Ca1 Cu2 La2 (P4/mbm, No. 127)
functional: r2SCAN meta-GGA
resistivity–mean free path product along the worst axis: 20.4 ×10⁻¹⁶ Ω m²

C<sub>30</sub>H<sub>30</sub>Dy<sub>2</sub>N<sub>2</sub>O<sub>16</sub> (P-1, No. 2)
functional: r2SCAN+rVV10
distance between the nearest hydrogen and oxygen atoms: 0.98 Å
distance between the nearest hydrogen and carbon atoms: 1.08 Å
distance between the nearest carbon and oxygen atoms: 1.25 Å
distance between the nearest nitrogen and carbon atoms: 1.32 Å
nearest-neighbour spacing d(C–C): 1.38 Å
distance between the nearest dysprosium and oxygen atoms: 2.32 Å

Ga3 La2 Mg1 Zn4 (P-4m2, No. 115)
functional: r2SCAN meta-GGA
interband ε<sub>2</sub> at 3 eV: 15
interband ε<sub>2</sub> at 5 eV: 7.6

Ni2 Pt1 Ta2 (P4/mbm, No. 127)
functional: r2SCAN meta-GGA
interband ε<sub>2</sub> at 3 eV: 23
interband ε<sub>2</sub> at 5 eV: 12

Sc4RuRh2Sn (R-3m)
functional: r2SCAN meta-GGA
plasma energy: 4.10 eV
Fermi-surface rms average of v<sub>F</sub>: 5.57 ×10⁵ m/s
ρ·λ: 17.0 ×10⁻¹⁶ Ω m²
lowest plasma frequency ω<sub>p</sub>: 3.85 eV
largest principal plasma frequency: 4.22 eV
ρλ product along the best axis: 16.2 ×10⁻¹⁶ Ω m²

Au1 Ga4 Pt1 Y2 (Amm2, No. 38)
functional: r2SCAN meta-GGA
mean imaginary part of the interband dielectric function from 800 to 2500 nm: 27

Co2 Ga3 Y3 (Cmcm, No. 63)
functional: r2SCAN meta-GGA
net spin moment: 0.0 μ_B/atom

In6 La1 Pd4 (P-6m2, No. 187)
functional: r2SCAN meta-GGA
per-atom electron population of the occupied La(5d) states: 2.0
centroid of the occupied La 5d PDOS (E<sub>F</sub> = 0): -2.19 eV
per-atom electron population of the occupied La(4f) states: 0.1
centroid of the occupied La 4f PDOS (E<sub>F</sub> = 0): -1.59 eV
per-atom electron population of the occupied Pd(4d) states: 9.3
centroid of the occupied Pd 4d PDOS (E<sub>F</sub> = 0): -3.22 eV

Fe4Ni7Ir (P-1)
functional: r2SCAN meta-GGA
Fe 3d partial density of states at the Fermi level per eV per Fe atom: 0.66
Ni 3d partial density of states at the Fermi level per eV per Ni atom: 0.68
Ir 5d partial density of states at the Fermi level per eV per Ir atom: 0.59

BaRh6Ga12 (R-3m)
functional: r2SCAN meta-GGA
second-order elastic constant C<sub>11</sub>: 167 GPa
second-order elastic constant C<sub>12</sub>: 73.6 GPa
second-order elastic constant C<sub>13</sub>: 81.8 GPa
second-order elastic constant C<sub>33</sub>: 196 GPa
second-order elastic constant C<sub>44</sub>: 49.4 GPa
second-order elastic constant C<sub>14</sub>: -12.8 GPa

Cl6 Fr1 W1 (C2/c, No. 15)
functional: r2SCAN+U+rVV10
m<sub>e</sub>*[100]: 3.0 m₀
conduction-band effective mass along b: 4.6 m₀

Mo1 O4 Sc1 (Pbcn, No. 60)
functional: r2SCAN+U shifted to the HSE06 gap
static refractive index n(0): 2.52
high-frequency relative permittivity: 6.37
n(589 nm): 2.58
birefringence in the long-wavelength limit: 0.121
birefringence value (Δn) at λ = 589 nm: 0.020
energy at which direct absorption first reaches 1 per micrometre: 1.61 eV

CsGa(SeO3)2 (C2/m)
functional: HSE06 hybrid DFT
theoretical minimum direct band gap: 5.79 eV
theoretical band gap including spin-orbit coupling: 5.79 eV

Bi2 Mg1 Rh1 (P-3m1, No. 164)
functional: r2SCAN meta-GGA
shear modulus: 25.2 GPa
Young's modulus of elasticity: 67.5 GPa
lateral contraction ratio ν: 0.34
volumetric mass density: 9.45 g/cc
bulk modulus B: 68.6 GPa
universal anisotropic index: 1.2

Ca3GaN3 (P63/m)
functional: r2SCAN shifted to the HSE06 gap
refractive index perpendicular to the c axis at 589 nm: 2.78
index of refraction along c at a wavelength of 589 nm: 2.28

IrI4 (C2/m)
functional: r2SCAN with spin–orbit coupling
bandgap (r2SCAN, SOC included): 1.36 eV

Au2 Ca1 O16 S4 (C2/m, No. 12)
functional: r2SCAN meta-GGA
energy above hull (E<sub>hull</sub>): 0.0 meV atom⁻¹
atomisation energy per atom: 4.23 eV per atom
volumetric mass density: 4.12 g/cc
SOC-corrected formation energy: -1.356 eV per atom

Ag2 Al1 Ca3 (P4/mmm, No. 123)
functional: r2SCAN meta-GGA
shear modulus: 21.9 GPa
Young's modulus of elasticity: 55.7 GPa
lateral contraction ratio ν: 0.27
volumetric mass density: 3.98 g/cc
bulk modulus B: 40.2 GPa
universal anisotropic index: 0.72

Bi3 Cl1 S4 (C2/m, No. 12)
functional: r2SCAN with spin–orbit coupling
bandgap (r2SCAN, SOC included): 0.26 eV

F6 Sr1 Zr1 (Cmme, No. 67)
functional: r2SCAN meta-GGA
effective hole mass parallel to a: 2.3 m₀
c-axis hole effective mass: 4.8 m₀
hole mass along the b-axis: 7.7 m₀

Ag6CuF8 (C2/m)
functional: r2SCAN+U
theoretical E<sub>gap</sub>: 0.7 eV

Cu2 In5 La4 (P2/m, No. 10)
functional: r2SCAN meta-GGA
DOS at the Fermi level: 0.82 per eV per atom

Fe3 Ge2 Si1 Ti3 (P-62m, No. 189)
functional: r2SCAN meta-GGA
average Bader volume of Ti: 10.1 Å3
average Bader volume of Fe: 13.5 Å3
average Bader volume of Ge: 18.9 Å3
average Bader volume of Si: 14.8 Å3

Al1 Hf1 Pd14 (P4/mmm, No. 123)
functional: r2SCAN meta-GGA
bare Drude plasma energy: 4.25 eV
minimum unscreened ħω_p over polarizations: 3.83 eV
Q<sub>LSP</sub> (−ε′/ε″) at 633 nm: 0.36
solar absorptance α<sub>s</sub> (opaque): 34 %
visible light transmittance of a 10 nm film: 23 %
width of the energy range where the principal components of Re ε differ in sign: 0.00 eV